bare cubic TaN(100), distorted, surface Ta atom (bonded to 5 N, and to C of the adsorbate; 2.6 Å below the adsorbate-free surface's top heavy atom) beside reacted CF2 (split into C (on N and Ta) and 2 × F (on Ta)), coverage 0.65 per nm²
functional: RPBE ΔSCF on r2SCAN+rVV10 geometries
remark: its lab check passed, but had no case like this; the thin slab distorts; the surface is metastable, as it has a lower form; the slab is probably too thin, so it may be 0.4 eV off; other products may be lower
tantalum 4f7/2 core-electron binding energy shift (ΔCEBE) from the same level in the substrate: -0.62 eV